Relaxed structures from a DFT study of atomic I adsorbed on Al-terminated Al3Ta(110) precovered with 6.5 I per nm²

They can include metastable forms and reference structures, such as a clean host or a free molecule. Learned potentials proposed many of the starting structures, and made any amorphous part.

A slab (Al66I10Ta18), relaxed in rev-vdW-DF2 with the first 48 atoms held:
94
Lattice="10.8783 0 0 -2.7196 12.8247 0 0 0 25" pbc="T T F"
Al 1.36 2.138 6
Al 4.079 2.138 6
Al 6.799 2.138 6
Al 9.518 2.138 6
Al -1.36 6.412 6
Al 1.36 6.412 6
Al 4.079 6.412 6
Al 6.799 6.412 6
Al -1.36 10.687 6
Al 1.36 10.687 6
Al 4.079 10.687 6
Al 6.799 10.687 6
Al 0 0 7.36
Ta 2.72 0 7.36
Al 5.439 0 7.36
Ta 8.159 0 7.36
Ta 0 4.275 7.36
Al 2.72 4.275 7.36
Ta 5.439 4.275 7.36
Al 8.159 4.275 7.36
Al 0 8.55 7.36
Ta 2.72 8.55 7.36
Al 5.439 8.55 7.36
Ta 8.159 8.55 7.36
Al 1.36 2.138 8.72
Al 4.079 2.138 8.72
Al 6.799 2.138 8.72
Al 9.518 2.138 8.72
Al -1.36 6.412 8.72
Al 1.36 6.412 8.72
Al 4.079 6.412 8.72
Al 6.799 6.412 8.72
Al -1.36 10.687 8.72
Al 1.36 10.687 8.72
Al 4.079 10.687 8.72
Al 6.799 10.687 8.72
Ta 0 0 10.079
Al 2.72 0 10.079
Ta 5.439 0 10.079
Al 8.159 0 10.079
Al 0 4.275 10.079
Ta 2.72 4.275 10.079
Al 5.439 4.275 10.079
Ta 8.159 4.275 10.079
Ta 0 8.55 10.079
Al 2.72 8.55 10.079
Ta 5.439 8.55 10.079
Al 8.159 8.55 10.079
Al 1.344 2.137 11.393
Al 4.061 2.143 11.439
Al 9.502 2.148 11.371
Al 6.787 2.15 11.443
Al -1.355 6.401 11.424
Al 1.369 6.406 11.442
Al 4.094 6.41 11.41
Al 6.796 6.408 11.366
Al -1.373 10.663 11.418
Al 1.37 10.692 11.423
Al 4.106 10.716 11.437
Al 6.799 10.684 11.58
Ta 8.12 0.057 12.741
Ta 2.747 8.567 12.714
Ta -0.04 12.799 12.706
Ta 5.429 4.256 12.846
Ta 8.185 8.498 12.789
Ta 0.007 4.271 12.853
Al 8.156 4.255 12.946
Al 5.464 8.64 12.945
Al 8.138 12.802 12.884
Al 2.721 4.28 13.003
Al 2.682 12.823 13.005
Al 0.034 8.543 13.052
Al 6.889 6.45 13.931
Al 1.472 2.01 14.009
Al 9.404 2.076 13.974
Al 3.975 6.55 14.044
Al -1.32 6.414 14.149
Al 3.935 10.64 14.15
Al -1.429 10.658 14.102
Al 1.252 10.725 14.133
Al 4.077 2.06 14.208
Al 6.772 2.099 14.22
Al 1.362 6.463 14.207
I 6.045 11.688 15.322
Al 7.766 8.797 15.515
I -0.019 3.293 15.843
I 5.482 5.185 15.784
I 2.431 10.989 16.523
I 3.478 2.042 16.76
I 7.307 2.186 16.801
I 2.005 6.484 16.752
I 9.096 6.561 16.79
I -1.49 10.635 16.841
I 5.849 8.64 17.284

A slab (Al66I10Ta18), relaxed in rev-vdW-DF2 with the first 48 atoms held:
94
Lattice="10.8783 0 0 -2.7196 12.8247 0 0 0 25" pbc="T T F"
Al 1.36 2.138 6
Al 4.079 2.138 6
Al 6.799 2.138 6
Al 9.518 2.138 6
Al -1.36 6.412 6
Al 1.36 6.412 6
Al 4.079 6.412 6
Al 6.799 6.412 6
Al -1.36 10.687 6
Al 1.36 10.687 6
Al 4.079 10.687 6
Al 6.799 10.687 6
Al 0 0 7.36
Ta 2.72 0 7.36
Al 5.439 0 7.36
Ta 8.159 0 7.36
Ta 0 4.275 7.36
Al 2.72 4.275 7.36
Ta 5.439 4.275 7.36
Al 8.159 4.275 7.36
Al 0 8.55 7.36
Ta 2.72 8.55 7.36
Al 5.439 8.55 7.36
Ta 8.159 8.55 7.36
Al 1.36 2.138 8.72
Al 4.079 2.138 8.72
Al 6.799 2.138 8.72
Al 9.518 2.138 8.72
Al -1.36 6.412 8.72
Al 1.36 6.412 8.72
Al 4.079 6.412 8.72
Al 6.799 6.412 8.72
Al -1.36 10.687 8.72
Al 1.36 10.687 8.72
Al 4.079 10.687 8.72
Al 6.799 10.687 8.72
Ta 0 0 10.079
Al 2.72 0 10.079
Ta 5.439 0 10.079
Al 8.159 0 10.079
Al 0 4.275 10.079
Ta 2.72 4.275 10.079
Al 5.439 4.275 10.079
Ta 8.159 4.275 10.079
Ta 0 8.55 10.079
Al 2.72 8.55 10.079
Ta 5.439 8.55 10.079
Al 8.159 8.55 10.079
Al 1.372 2.135 11.409
Al 6.814 2.129 11.403
Al 9.529 2.114 11.417
Al 4.093 2.151 11.449
Al 1.36 6.405 11.422
Al 4.085 6.421 11.442
Al 6.792 6.418 11.433
Al 9.507 6.408 11.434
Al 1.328 10.708 11.431
Al 4.074 10.692 11.415
Al 6.818 10.682 11.413
Al -1.358 10.702 11.622
Ta 0.004 4.275 12.689
Ta 5.442 4.315 12.714
Ta 2.705 8.53 12.723
Ta 2.766 0.081 12.763
Ta 8.146 8.492 12.782
Al 0.034 0.044 12.936
Al 8.159 4.298 12.91
Ta 5.474 12.799 12.862
Al 5.457 0.005 12.984
Al 2.729 4.294 12.981
Al -0.009 8.549 12.985
Al 5.422 8.492 12.976
Al 6.683 2.314 14.018
Al 1.392 2.209 14.139
Al 9.627 2.293 14.1
Al 1.33 6.415 14.146
Al 1.488 10.595 14.091
Al 4.145 10.608 14.122
Al 6.873 10.622 14.092
Al 4.077 2.185 14.225
Al 9.53 6.314 14.182
Al 6.813 6.369 14.207
Al 4.048 6.386 14.258
Al -1.895 9.205 15.23
I -0.435 11.768 15.416
I 8.015 0.886 15.796
I 8.764 5.03 16.418
I 2.106 5.648 16.525
I 5.539 7.1 16.49
I 0.625 1.952 16.646
I 3.114 10.666 16.569
I 4.516 2.224 16.795
I 7.092 10.665 16.792
I -0.513 8.466 17.244

A slab (Al66I10Ta18), relaxed in rev-vdW-DF2 with the first 48 atoms held:
94
Lattice="10.8783 0 0 -2.7196 12.8247 0 0 0 25" pbc="T T F"
Al 1.36 2.138 6
Al 4.079 2.138 6
Al 6.799 2.138 6
Al 9.518 2.138 6
Al -1.36 6.412 6
Al 1.36 6.412 6
Al 4.079 6.412 6
Al 6.799 6.412 6
Al -1.36 10.687 6
Al 1.36 10.687 6
Al 4.079 10.687 6
Al 6.799 10.687 6
Al 0 0 7.36
Ta 2.72 0 7.36
Al 5.439 0 7.36
Ta 8.159 0 7.36
Ta 0 4.275 7.36
Al 2.72 4.275 7.36
Ta 5.439 4.275 7.36
Al 8.159 4.275 7.36
Al 0 8.55 7.36
Ta 2.72 8.55 7.36
Al 5.439 8.55 7.36
Ta 8.159 8.55 7.36
Al 1.36 2.138 8.72
Al 4.079 2.138 8.72
Al 6.799 2.138 8.72
Al 9.518 2.138 8.72
Al -1.36 6.412 8.72
Al 1.36 6.412 8.72
Al 4.079 6.412 8.72
Al 6.799 6.412 8.72
Al -1.36 10.687 8.72
Al 1.36 10.687 8.72
Al 4.079 10.687 8.72
Al 6.799 10.687 8.72
Ta 0 0 10.079
Al 2.72 0 10.079
Ta 5.439 0 10.079
Al 8.159 0 10.079
Al 0 4.275 10.079
Ta 2.72 4.275 10.079
Al 5.439 4.275 10.079
Ta 8.159 4.275 10.079
Ta 0 8.55 10.079
Al 2.72 8.55 10.079
Ta 5.439 8.55 10.079
Al 8.159 8.55 10.079
Al 4.088 2.126 11.418
Al 6.809 2.14 11.373
Al 9.52 2.125 11.405
Al 1.37 6.403 11.411
Al 6.78 6.428 11.418
Al 9.505 6.413 11.438
Al 4.079 10.686 11.445
Al 6.812 10.71 11.42
Al 1.35 2.123 11.455
Al 4.078 6.418 11.45
Al -1.364 10.696 11.452
Al 1.35 10.678 11.454
Ta -0.012 4.291 12.684
Ta 2.719 8.54 12.692
Ta 8.147 8.559 12.695
Ta 5.425 4.349 12.877
Al -0.017 8.475 12.939
Al 5.429 8.579 12.932
Al 2.729 12.749 12.933
Ta 0.002 12.771 12.887
Ta 5.442 12.796 12.859
Al 2.69 4.342 12.98
Al 8.158 4.366 12.965
Al -2.701 12.815 13.048
Al 3.99 2.131 14.044
Al 6.743 2.175 13.959
Al 9.587 2.302 14.012
Al 1.313 6.439 14.118
Al 6.857 6.533 14.136
Al 6.788 10.601 14.136
Al 1.305 2.279 14.232
Al -1.352 6.41 14.226
Al 1.383 10.505 14.17
Al 4.055 10.583 14.249
Al 4.029 6.587 14.267
Al -1.4 10.501 14.255
I 3.64 0.029 15.87
I 8.193 0.967 15.87
I 5.306 3.64 15.945
I 5.836 7.331 16.432
I 0.215 9.334 16.362
I 2.304 6.005 16.524
I 7.853 11.14 16.528
I 9.214 5.6 16.694
I 0.975 2.339 16.817
I 3.945 10.584 16.876

A slab (Al66I10Ta18), relaxed in rev-vdW-DF2 with the first 48 atoms held:
94
Lattice="10.8783 0 0 -2.7196 12.8247 0 0 0 25" pbc="T T F"
Al 1.36 2.138 6
Al 4.079 2.138 6
Al 6.799 2.138 6
Al 9.518 2.138 6
Al -1.36 6.412 6
Al 1.36 6.412 6
Al 4.079 6.412 6
Al 6.799 6.412 6
Al -1.36 10.687 6
Al 1.36 10.687 6
Al 4.079 10.687 6
Al 6.799 10.687 6
Al 0 0 7.36
Ta 2.72 0 7.36
Al 5.439 0 7.36
Ta 8.159 0 7.36
Ta 0 4.275 7.36
Al 2.72 4.275 7.36
Ta 5.439 4.275 7.36
Al 8.159 4.275 7.36
Al 0 8.55 7.36
Ta 2.72 8.55 7.36
Al 5.439 8.55 7.36
Ta 8.159 8.55 7.36
Al 1.36 2.138 8.72
Al 4.079 2.138 8.72
Al 6.799 2.138 8.72
Al 9.518 2.138 8.72
Al -1.36 6.412 8.72
Al 1.36 6.412 8.72
Al 4.079 6.412 8.72
Al 6.799 6.412 8.72
Al -1.36 10.687 8.72
Al 1.36 10.687 8.72
Al 4.079 10.687 8.72
Al 6.799 10.687 8.72
Ta 0 0 10.079
Al 2.72 0 10.079
Ta 5.439 0 10.079
Al 8.159 0 10.079
Al 0 4.275 10.079
Ta 2.72 4.275 10.079
Al 5.439 4.275 10.079
Ta 8.159 4.275 10.079
Ta 0 8.55 10.079
Al 2.72 8.55 10.079
Ta 5.439 8.55 10.079
Al 8.159 8.55 10.079
Al 1.346 2.139 11.438
Al 4.09 2.128 11.411
Al 9.5 2.153 11.418
Al -1.347 6.435 11.42
Al 6.799 6.411 11.445
Al -1.358 10.675 11.405
Al 4.088 10.676 11.418
Al 6.808 10.69 11.372
Al 6.797 2.143 11.45
Al 1.355 6.421 11.452
Al 4.07 6.403 11.454
Al 1.35 10.673 11.455
Ta 2.707 0.016 12.684
Ta -0.012 4.284 12.695
Ta 5.439 4.265 12.692
Ta 8.144 0.074 12.877
Al 2.703 4.2 12.939
Al 8.149 4.303 12.932
Ta 2.721 8.497 12.887
Al 5.449 8.474 12.933
Ta 8.162 8.521 12.859
Al -0.001 0.091 12.965
Al 5.41 0.067 12.98
Al 0.018 8.54 13.048
Al 3.99 10.681 14.045
Al 6.743 10.725 13.959
Al -1.291 10.852 14.012
Al 4.032 2.164 14.118
Al 9.577 2.258 14.136
Al 9.508 6.325 14.136
Al 1.367 2.135 14.226
Al 4.103 6.23 14.17
Al 6.774 6.308 14.249
Al 1.305 10.828 14.233
Al 6.749 2.312 14.268
Al 1.32 6.226 14.255
I 3.64 8.579 15.87
I 8.193 9.517 15.87
I 5.306 12.19 15.946
I 8.556 3.057 16.432
I 2.934 5.058 16.362
I 5.023 1.73 16.524
I -0.306 6.866 16.528
I 1.056 1.324 16.694
I 0.975 10.889 16.817
I 6.665 6.31 16.876

A slab (Al66I10Ta18), relaxed in rev-vdW-DF2 with the first 48 atoms held:
94
Lattice="10.8783 0 0 -2.7196 12.8247 0 0 0 25" pbc="T T F"
Al 1.36 2.138 6
Al 4.079 2.138 6
Al 6.799 2.138 6
Al 9.518 2.138 6
Al -1.36 6.412 6
Al 1.36 6.412 6
Al 4.079 6.412 6
Al 6.799 6.412 6
Al -1.36 10.687 6
Al 1.36 10.687 6
Al 4.079 10.687 6
Al 6.799 10.687 6
Al 0 0 7.36
Ta 2.72 0 7.36
Al 5.439 0 7.36
Ta 8.159 0 7.36
Ta 0 4.275 7.36
Al 2.72 4.275 7.36
Ta 5.439 4.275 7.36
Al 8.159 4.275 7.36
Al 0 8.55 7.36
Ta 2.72 8.55 7.36
Al 5.439 8.55 7.36
Ta 8.159 8.55 7.36
Al 1.36 2.138 8.72
Al 4.079 2.138 8.72
Al 6.799 2.138 8.72
Al 9.518 2.138 8.72
Al -1.36 6.412 8.72
Al 1.36 6.412 8.72
Al 4.079 6.412 8.72
Al 6.799 6.412 8.72
Al -1.36 10.687 8.72
Al 1.36 10.687 8.72
Al 4.079 10.687 8.72
Al 6.799 10.687 8.72
Ta 0 0 10.079
Al 2.72 0 10.079
Ta 5.439 0 10.079
Al 8.159 0 10.079
Al 0 4.275 10.079
Ta 2.72 4.275 10.079
Al 5.439 4.275 10.079
Ta 8.159 4.275 10.079
Ta 0 8.55 10.079
Al 2.72 8.55 10.079
Ta 5.439 8.55 10.079
Al 8.159 8.55 10.079
Al 1.346 2.115 11.419
Al 4.08 2.139 11.444
Al -1.347 6.41 11.439
Al 1.378 6.396 11.418
Al 6.789 6.421 11.411
Al -1.362 10.698 11.405
Al 1.35 10.684 11.374
Al 4.07 10.699 11.418
Al 6.809 2.147 11.453
Al 9.523 2.129 11.452
Al 4.082 6.407 11.45
Al 6.808 10.702 11.456
Ta 0.011 4.266 12.694
Ta 5.441 4.285 12.693
Ta 8.17 8.533 12.685
Ta 2.717 0.027 12.86
Al 5.43 0.073 12.931
Ta 8.157 0.052 12.888
Al 2.73 4.245 12.93
Al 8.176 4.35 12.941
Ta 2.734 8.476 12.877
Al 10.86 0.009 13.05
Al -0.001 8.457 12.967
Al 5.468 8.483 12.979
Al -1.426 10.523 14.013
Al 1.413 10.651 13.963
Al 4.17 10.694 14.045
Al 1.369 2.225 14.134
Al 1.301 6.29 14.133
Al 6.847 6.387 14.119
Al 4.104 2.241 14.248
Al 6.776 2.316 14.166
Al 9.512 6.414 14.229
Al 6.855 10.547 14.233
Al 9.557 2.321 14.255
Al 4.13 6.236 14.268
I 2.854 9.181 15.944
I -0.039 11.861 15.871
I 4.513 12.789 15.873
I 7.933 3.483 16.364
I 2.328 5.495 16.43
I 0.302 1.694 16.527
I 5.859 6.824 16.524
I -1.056 7.212 16.699
I 7.193 10.49 16.816
I 4.211 2.241 16.875

A slab (Al66I10Ta18), relaxed in rev-vdW-DF2 with the first 48 atoms held:
94
Lattice="10.8783 0 0 -2.7196 12.8247 0 0 0 25" pbc="T T F"
Al 1.36 2.138 6
Al 4.079 2.138 6
Al 6.799 2.138 6
Al 9.518 2.138 6
Al -1.36 6.412 6
Al 1.36 6.412 6
Al 4.079 6.412 6
Al 6.799 6.412 6
Al -1.36 10.687 6
Al 1.36 10.687 6
Al 4.079 10.687 6
Al 6.799 10.687 6
Al 0 0 7.36
Ta 2.72 0 7.36
Al 5.439 0 7.36
Ta 8.159 0 7.36
Ta 0 4.275 7.36
Al 2.72 4.275 7.36
Ta 5.439 4.275 7.36
Al 8.159 4.275 7.36
Al 0 8.55 7.36
Ta 2.72 8.55 7.36
Al 5.439 8.55 7.36
Ta 8.159 8.55 7.36
Al 1.36 2.138 8.72
Al 4.079 2.138 8.72
Al 6.799 2.138 8.72
Al 9.518 2.138 8.72
Al -1.36 6.412 8.72
Al 1.36 6.412 8.72
Al 4.079 6.412 8.72
Al 6.799 6.412 8.72
Al -1.36 10.687 8.72
Al 1.36 10.687 8.72
Al 4.079 10.687 8.72
Al 6.799 10.687 8.72
Ta 0 0 10.079
Al 2.72 0 10.079
Ta 5.439 0 10.079
Al 8.159 0 10.079
Al 0 4.275 10.079
Ta 2.72 4.275 10.079
Al 5.439 4.275 10.079
Ta 8.159 4.275 10.079
Ta 0 8.55 10.079
Al 2.72 8.55 10.079
Ta 5.439 8.55 10.079
Al 8.159 8.55 10.079
Al 4.069 2.146 11.411
Al 6.813 2.135 11.438
Al 9.537 2.121 11.417
Al 1.351 6.425 11.419
Al 6.797 6.424 11.405
Al 9.509 6.409 11.373
Al -1.36 10.688 11.444
Al 6.786 10.664 11.42
Al 1.362 2.132 11.451
Al 4.089 6.427 11.455
Al 1.37 10.697 11.452
Al 4.083 10.678 11.452
Ta 2.721 0.01 12.692
Ta 5.452 4.257 12.684
Ta 5.451 12.815 12.694
Al 5.456 0.074 12.939
Ta 0.015 4.2 12.878
Al -0.008 8.624 12.933
Ta 2.718 8.604 12.886
Ta 8.156 8.576 12.858
Al -2.71 12.794 12.931
Al 2.749 4.208 12.982
Al 8.16 4.183 12.966
Al 5.421 8.558 13.048
Al 6.731 6.247 14.011
Al -1.302 6.375 13.961
Al 1.452 6.419 14.046
Al 9.46 2.014 14.135
Al 4.128 2.111 14.117
Al 6.81 10.773 14.136
Al 6.793 2.139 14.227
Al 4.135 6.269 14.234
Al -1.335 10.789 14.248
Al 1.336 10.864 14.165
Al 1.411 1.96 14.268
Al 4.118 10.869 14.254
I 0.132 4.906 15.947
I 8.121 7.582 15.868
I 1.804 8.507 15.873
I 10.487 1.217 16.431
I 2.496 12.028 16.364
I 3.139 2.542 16.525
I 5.745 10.235 16.527
I 7.104 2.936 16.697
I 4.475 6.204 16.817
I -1.225 10.784 16.875

A slab (Al66I10Ta18), relaxed in rev-vdW-DF2 with the first 48 atoms held:
94
Lattice="10.8783 0 0 -2.7196 12.8247 0 0 0 25" pbc="T T F"
Al 1.36 2.138 6
Al 4.079 2.138 6
Al 6.799 2.138 6
Al 9.518 2.138 6
Al -1.36 6.412 6
Al 1.36 6.412 6
Al 4.079 6.412 6
Al 6.799 6.412 6
Al -1.36 10.687 6
Al 1.36 10.687 6
Al 4.079 10.687 6
Al 6.799 10.687 6
Al 0 0 7.36
Ta 2.72 0 7.36
Al 5.439 0 7.36
Ta 8.159 0 7.36
Ta 0 4.275 7.36
Al 2.72 4.275 7.36
Ta 5.439 4.275 7.36
Al 8.159 4.275 7.36
Al 0 8.55 7.36
Ta 2.72 8.55 7.36
Al 5.439 8.55 7.36
Ta 8.159 8.55 7.36
Al 1.36 2.138 8.72
Al 4.079 2.138 8.72
Al 6.799 2.138 8.72
Al 9.518 2.138 8.72
Al -1.36 6.412 8.72
Al 1.36 6.412 8.72
Al 4.079 6.412 8.72
Al 6.799 6.412 8.72
Al -1.36 10.687 8.72
Al 1.36 10.687 8.72
Al 4.079 10.687 8.72
Al 6.799 10.687 8.72
Ta 0 0 10.079
Al 2.72 0 10.079
Ta 5.439 0 10.079
Al 8.159 0 10.079
Al 0 4.275 10.079
Ta 2.72 4.275 10.079
Al 5.439 4.275 10.079
Ta 8.159 4.275 10.079
Ta 0 8.55 10.079
Al 2.72 8.55 10.079
Ta 5.439 8.55 10.079
Al 8.159 8.55 10.079
Al 9.519 2.136 11.445
Al 1.373 2.16 11.42
Al -1.35 6.415 11.372
Al 1.361 6.4 11.406
Al 6.808 6.402 11.418
Al -1.378 10.703 11.418
Al 1.346 10.688 11.438
Al 4.09 10.678 11.411
Al 4.075 2.146 11.452
Al 6.789 2.128 11.454
Al 4.069 6.398 11.455
Al 6.797 10.692 11.451
Ta 2.708 0.009 12.695
Ta 2.707 8.566 12.685
Ta 5.439 12.815 12.692
Al 10.868 0.029 12.932
Ta 0.003 4.246 12.86
Ta 5.441 4.222 12.887
Al 8.168 4.199 12.933
Ta 8.144 8.624 12.877
Al 2.703 12.75 12.938
Al 2.738 4.265 13.048
Al -0.001 8.641 12.965
Al 5.41 8.617 12.981
Al 6.71 6.406 14.045
Al 9.462 6.449 13.959
Al 1.428 6.577 14.013
Al 1.349 2.051 14.136
Al 4.033 10.715 14.118
Al -1.301 10.808 14.135
Al 6.822 1.956 14.169
Al 9.494 2.033 14.249
Al 4.025 6.553 14.232
Al 1.367 10.685 14.225
Al 4.039 1.952 14.255
Al 6.749 10.862 14.268
I 6.36 4.304 15.871
I 0.033 5.242 15.87
I 8.026 7.917 15.945
I 5.654 0.783 16.361
I -2.322 11.608 16.432
I 2.413 2.589 16.528
I 5.024 10.28 16.524
I 1.056 9.874 16.692
I 3.695 6.614 16.817
I 9.384 2.035 16.876

A slab (Al66I10Ta18), relaxed in rev-vdW-DF2 with the first 48 atoms held:
94
Lattice="10.8783 0 0 -2.7196 12.8247 0 0 0 25" pbc="T T F"
Al 1.36 2.138 6
Al 4.079 2.138 6
Al 6.799 2.138 6
Al 9.518 2.138 6
Al -1.36 6.412 6
Al 1.36 6.412 6
Al 4.079 6.412 6
Al 6.799 6.412 6
Al -1.36 10.687 6
Al 1.36 10.687 6
Al 4.079 10.687 6
Al 6.799 10.687 6
Al 0 0 7.36
Ta 2.72 0 7.36
Al 5.439 0 7.36
Ta 8.159 0 7.36
Ta 0 4.275 7.36
Al 2.72 4.275 7.36
Ta 5.439 4.275 7.36
Al 8.159 4.275 7.36
Al 0 8.55 7.36
Ta 2.72 8.55 7.36
Al 5.439 8.55 7.36
Ta 8.159 8.55 7.36
Al 1.36 2.138 8.72
Al 4.079 2.138 8.72
Al 6.799 2.138 8.72
Al 9.518 2.138 8.72
Al -1.36 6.412 8.72
Al 1.36 6.412 8.72
Al 4.079 6.412 8.72
Al 6.799 6.412 8.72
Al -1.36 10.687 8.72
Al 1.36 10.687 8.72
Al 4.079 10.687 8.72
Al 6.799 10.687 8.72
Ta 0 0 10.079
Al 2.72 0 10.079
Ta 5.439 0 10.079
Al 8.159 0 10.079
Al 0 4.275 10.079
Ta 2.72 4.275 10.079
Al 5.439 4.275 10.079
Ta 8.159 4.275 10.079
Ta 0 8.55 10.079
Al 2.72 8.55 10.079
Ta 5.439 8.55 10.079
Al 8.159 8.55 10.079
Al 1.34 2.143 11.413
Al 4.084 2.132 11.416
Al 6.83 2.116 11.43
Al -1.348 6.416 11.435
Al 1.367 6.408 11.432
Al 4.074 6.404 11.443
Al 6.799 6.42 11.421
Al -1.371 10.711 11.415
Al 1.345 10.696 11.403
Al 4.066 10.675 11.447
Al 6.787 10.69 11.412
Al 9.515 2.123 11.622
Ta 5.454 4.294 12.722
Ta 2.716 8.511 12.714
Ta 8.156 8.55 12.689
Ta 0.014 4.333 12.782
Ta 5.392 12.746 12.763
Ta 2.685 0.025 12.86
Al -0.001 8.528 12.909
Al 8.124 12.788 12.936
Al 2.739 4.331 12.977
Al 8.169 4.278 12.984
Al 5.43 8.532 12.982
Al 2.701 12.82 12.984
Al 1.475 10.513 14.021
Al 1.291 2.203 14.093
Al 4.017 2.217 14.124
Al 6.673 2.227 14.088
Al 6.828 6.41 14.146
Al -1.471 10.535 14.089
Al 6.767 10.62 14.146
Al -1.371 6.516 14.184
Al 1.345 6.454 14.205
Al 4.083 10.641 14.221
Al 4.109 6.44 14.258
Al 10.054 3.616 15.231
I 8.595 1.055 15.416
I 0.131 11.934 15.795
I -0.609 7.792 16.422
I 2.619 5.724 16.489
I 6.052 7.174 16.526
I 5.045 2.148 16.57
I 7.52 10.871 16.656
I 1.067 2.159 16.792
I 3.632 10.598 16.789
I 8.671 4.352 17.247

A slab (Al66I9Ta18), relaxed in rev-vdW-DF2 with the first 48 atoms held:
93
Lattice="10.8783 0 0 -2.7196 12.8247 0 0 0 25" pbc="T T F"
Al 1.36 2.138 6
Al 4.079 2.138 6
Al 6.799 2.138 6
Al 9.518 2.138 6
Al -1.36 6.412 6
Al 1.36 6.412 6
Al 4.079 6.412 6
Al 6.799 6.412 6
Al -1.36 10.687 6
Al 1.36 10.687 6
Al 4.079 10.687 6
Al 6.799 10.687 6
Al 0 0 7.36
Ta 2.72 0 7.36
Al 5.439 0 7.36
Ta 8.159 0 7.36
Ta 0 4.275 7.36
Al 2.72 4.275 7.36
Ta 5.439 4.275 7.36
Al 8.159 4.275 7.36
Al 0 8.55 7.36
Ta 2.72 8.55 7.36
Al 5.439 8.55 7.36
Ta 8.159 8.55 7.36
Al 1.36 2.138 8.72
Al 4.079 2.138 8.72
Al 6.799 2.138 8.72
Al 9.518 2.138 8.72
Al -1.36 6.412 8.72
Al 1.36 6.412 8.72
Al 4.079 6.412 8.72
Al 6.799 6.412 8.72
Al -1.36 10.687 8.72
Al 1.36 10.687 8.72
Al 4.079 10.687 8.72
Al 6.799 10.687 8.72
Ta 0 0 10.079
Al 2.72 0 10.079
Ta 5.439 0 10.079
Al 8.159 0 10.079
Al 0 4.275 10.079
Ta 2.72 4.275 10.079
Al 5.439 4.275 10.079
Ta 8.159 4.275 10.079
Ta 0 8.55 10.079
Al 2.72 8.55 10.079
Ta 5.439 8.55 10.079
Al 8.159 8.55 10.079
Al 1.35 2.147 11.438
Al 4.087 2.132 11.403
Al 6.798 2.15 11.447
Al 9.502 2.166 11.42
Al -1.346 6.438 11.426
Al 4.071 6.402 11.425
Al 6.803 6.415 11.448
Al -1.362 10.679 11.421
Al 1.349 10.673 11.421
Al 4.097 10.661 11.428
Al 6.804 10.683 11.387
Al 1.359 6.424 11.461
Ta 2.713 0.019 12.684
Ta 8.155 0.052 12.732
Ta -0.011 4.297 12.712
Ta 5.437 4.256 12.701
Ta 2.74 8.521 12.898
Ta 8.158 8.548 12.867
Al 0.007 0.091 12.979
Al 5.422 0.078 12.97
Al 2.706 4.212 12.96
Al 8.147 4.272 12.97
Al 5.449 8.5 12.952
Al 0.021 8.557 13.04
Al 6.695 10.838 13.965
Al 4.039 2.145 14.109
Al 9.553 2.175 14.137
Al 4.117 6.288 14.112
Al 9.505 6.343 14.14
Al 1.355 10.818 14.135
Al 4.079 10.832 14.059
Al -1.29 10.851 14.084
Al 1.358 2.147 14.237
Al 6.772 6.319 14.238
Al 6.794 2.191 14.29
Al 1.344 6.286 14.28
I 7.951 9.551 15.889
I 3.72 9.009 15.951
I 3.029 5.339 16.386
I 5.079 1.617 16.487
I 8.594 2.824 16.487
I -0.363 6.887 16.536
I 0.579 10.888 16.635
I 1.248 1.664 16.787
I 6.701 6.208 16.852
